Calculated properties

Q: What does AMSET (r2SCAN's bands fitted to HSE06's, with spin-orbit coupling) give for AgNa5I4 (I4/mmm)?
A: The μh (p = 10¹⁹ cm⁻³, 300 K, AMSET) is 25 cm² V⁻¹ s⁻¹.

Q: What does AMSET without the carriers' screening of phonons (r2SCAN's bands fitted to HSE06's, with spin-orbit coupling) give for Be2Ge2AsP3 (C2)?
A: The μh (p = 10¹⁹ cm⁻³, 300 K, AMSET) is 147 cm² V⁻¹ s⁻¹.

Q: What does AMSET without the carriers' screening of phonons (r2SCAN's bands fitted to HSE06's, with spin-orbit coupling) give for GaZn2NaTe4 (I-42m)?
A: The μh (p = 10¹⁹ cm⁻³, 300 K, AMSET) is 24 cm² V⁻¹ s⁻¹.